DFT results

We ran HSE06+SOC on positive charge carriers (holes) in alpha-SnS and found that its Seebeck coefficient S at T = 600 K and doping concentration 1e+18 cm⁻³ is 498 uV/K, its Seebeck coefficient S at T = 600 K and doping concentration 1e+19 cm⁻³ is 305 uV/K, its Seebeck coefficient S at T = 600 K and doping concentration 1e+20 cm⁻³ is 139 uV/K and its Seebeck coefficient S at T = 600 K and doping concentration 1e+21 cm⁻³ is 36 uV/K. When conduction electrons in Nb1 P1 Ru1 (Pnma, no. 62) is calculated with HSE06+SOC, the Seebeck coefficient S at T = 600 K and doping concentration 1e+18 cm⁻³ is -6 uV/K, the Seebeck coefficient S at T = 600 K and doping concentration 1e+19 cm⁻³ is -6 uV/K, the Seebeck coefficient S at T = 600 K and doping concentration 1e+20 cm⁻³ is -6 uV/K and the Seebeck coefficient S at T = 600 K and doping concentration 1e+21 cm⁻³ is -8 uV/K. We ran r2SCAN+SOC on conduction electrons in S3 Sr2 Zn1 (Pnma, no. 62) and found that its Seebeck coefficient S at T = 600 K and doping concentration 1e+18 cm⁻³ is -508 uV/K, its Seebeck coefficient S at T = 600 K and doping concentration 1e+19 cm⁻³ is -312 uV/K and its Seebeck coefficient S at T = 600 K and doping concentration 1e+20 cm⁻³ is -139 uV/K. We ran HSE06+SOC on holes in 6R-CaGe2 (R-3m) and found that its Seebeck coefficient S at T = 600 K and doping concentration 1e+18 cm⁻³ is -63 uV/K, its Seebeck coefficient S at T = 600 K and doping concentration 1e+19 cm⁻³ is -63 uV/K and its Seebeck coefficient S at T = 600 K and doping concentration 1e+20 cm⁻³ is -53 uV/K. We ran r2SCAN+SOC on conduction electrons in Al1 Fe4 Si2 V1 (R-3m, no. 166) (remark: The undoped crystal's own electrons and holes change the coefficient by 10 μV/K or more up to 10¹⁹ per cm³ at 600 K and up to 10²⁰ at 900 K, and the second set's often at heavier doping and lower temperature too. Those values, of which some even have their sign reversed, hang on the gap, and on giving electrons and holes the same relaxation time) and found that its Seebeck coefficient S at T = 600 K and doping concentration 1e+18 cm⁻³ is 224 uV/K, its Seebeck coefficient S at T = 600 K and doping concentration 1e+19 cm⁻³ is -607 uV/K, its Seebeck coefficient S at T = 600 K and doping concentration 1e+20 cm⁻³ is -496 uV/K and its Seebeck coefficient S at T = 600 K and doping concentration 1e+21 cm⁻³ is -300 uV/K. We ran HSE06+SOC on positive charge carriers (holes) in O33 Ta12 W1 (C2, no. 5) (remark: The holes are so heavy that they may hop rather than move in bands, which the calculation assumes) and found that its Seebeck coefficient S at T = 600 K and doping concentration 1e+18 cm⁻³ is 723 uV/K, its Seebeck coefficient S at T = 600 K and doping concentration 1e+19 cm⁻³ is 524 uV/K, its Seebeck coefficient S at T = 600 K and doping concentration 1e+20 cm⁻³ is 323 uV/K and its Seebeck coefficient S at T = 600 K and doping concentration 1e+21 cm⁻³ is 91 uV/K. When positive charge carriers (holes) in As2 Mg1 O8 Zn2 (P21/c, no. 14) is calculated with HSE06+SOC, the Seebeck coefficient S at T = 600 K and doping concentration 1e+18 cm⁻³ is 803 uV/K, the Seebeck coefficient S at T = 600 K and doping concentration 1e+19 cm⁻³ is 604 uV/K, the Seebeck coefficient S at T = 600 K and doping concentration 1e+20 cm⁻³ is 406 uV/K and the Seebeck coefficient S at T = 600 K and doping concentration 1e+21 cm⁻³ is 205 uV/K. When positive charge carriers (holes) in Os1 Si2 (C2/m, no. 12) is calculated with HSE06+SOC, the Seebeck coefficient S at T = 600 K and doping concentration 1e+18 cm⁻³ is 91 uV/K, the Seebeck coefficient S at T = 600 K and doping concentration 1e+19 cm⁻³ is 191 uV/K, the Seebeck coefficient S at T = 600 K and doping concentration 1e+20 cm⁻³ is 250 uV/K and the Seebeck coefficient S at T = 600 K and doping concentration 1e+21 cm⁻³ is 76 uV/K.